First-principles data

At the DFT-LDA level, a 2D slab of 12H-cadmium(II) iodide (P$\bar{3}$m1) (layer count 3) (remark: doubtful) shows an ionization energy of 6.13 eV. At the GGA-PBEsol level, a (001)-oriented Sc$_4$CSn$_2$ surface (I4/mmm) (slab thickness = 7.4 Å) shows an ionization energy of 3.94 eV. At the rVV10 level, a 2D slab of DySI (Pmmn) (1 monolayer) (remark: not the ground state) shows an ionization energy of 6.38 eV. At the r2SCAN+SOC level, a (111)-oriented Ra$_2$Sn surface (Fm$\bar{3}$m) (slab thickness = 14.7 Å) shows an ionization energy of 2.06 eV.